First-principles data

1. AgY3N [Imma, #74], (010) surface plane: r2SCAN meta-GGA surface formation energy 1.2 J m-2
2. CdCu2SiTeS3 [Cm, #8], (001) surface plane: r2SCAN meta-GGA surface formation energy 0.3 J m-2